1. RbLaCl4 (Pnma, #62): r²SCAN+rVV10 E_form -2.71 eV/atom
2. SrRh2Al3 (Cmcm, #63): r2SCAN meta-GGA shear modulus 46.0 GPa, modulus of elasticity in tension 120 GPa, Poisson ratio (ν) 0.30, density 5.48 g/cm^3, bulk modulus 96.8 GPa, universal anisotropy factor AU 1.1